First-principles data

Task: estimate the DFT-HSE06 result for a neutral vacant H site (Vac_H) in RhNaK2H6 (space group P-3m1) (30-atom supercell, referenced to the pure elements) (remark: doubtful: it includes the strain energy of another functional's geometry).
Answer: defect formation energy 1.36 eV

Q: What does r2SCAN+D3(BJ)-ATM give for a neutral vacant S site (Vac_S) (site 4 of 5) in ordered Cd0.875Hg0.125S0.875Se0.125 (space group Cm) (32-atom supercell, referenced to the pure elements)?
A: The defect formation energy is 3.08 eV.

Q: What does DFT-HSE06 give for a Zn atom occupying a Cu lattice site (Zn_Cu) (site 1 of 3) in Al6Cu3Ag (space group P3m1) (sublattice concentration 1/12)?
A: The substitution energy is 1.12 eV.

Q: What does DFT-r2SCAN give for GaScMg (space group P-62m)?
A: The lattice constant a is 6.985 Å, the lattice constant c is 4.235 Å, the density is 3.869 g/cm³, the mean distance to the nearest neighbour is 2.784 Å and the shortest distance between two atoms is 2.687 Å.

Task: estimate the DFT-r2SCAN result for Be2SrPAs (100) (space group I4mm) (3.7 Å slab).
Answer: mean distance to the nearest neighbour 2.299 Å and shortest distance between two atoms 2.122 Å

Task: estimate the DFT-HSE06 result for CdY2Se4 (space group I41/amd).
Answer: calculated widest gap near the Fermi level 1.492 eV and calculated gap between filled and empty levels 1.492 eV

Q: What does DFT-r2SCAN give for NaO2Cl (100) (space group C2/c) (11.6 Å slab)?
A: The surface energy is 0.24 J/m².

Q: What does DFT-r2SCAN give for La3B4 (space group Immm)?
A: The lattice constant a is 3.184 Å, the lattice constant b is 3.885 Å and the lattice constant c is 22.40 Å.

Q: What does MACE-MPA-0 (machine-learned potential) give for Al3MnY3Si2 (space group P-62m) (remark: not the ground state)?
A: The elastic constant C44 is 80.76 GPa, the Poisson's ratio (Hill average) is 0.203, the longitudinal speed of sound in a polycrystal is 6.123 km/s, the transverse speed of sound in a polycrystal is 3.736 km/s and the elastic Debye temperature is 458.5 K.

Task: estimate the DFT-PBEsol result for AuLaN (100) (space group P4/nmm) (3.6 Å slab).
Answer: surface energy 1.11 J/m²

Task: estimate the DFT-PBEsol result for Ni2AuIn2 (space group P4/mbm).
Answer: lowest optical phonon at the zone centre (negative if imaginary) 39.04 cm⁻¹

Q: What does DFT-PBEsol give for a neutral Si-on-Ni antisite (Si_Ni) (4-fold site) in ZnNi3La2Si4 (space group P-4m2) (simulation box of 30 atoms)?
A: The density of states within about 0.4 eV of the Fermi level is 0.349 states/eV per atom.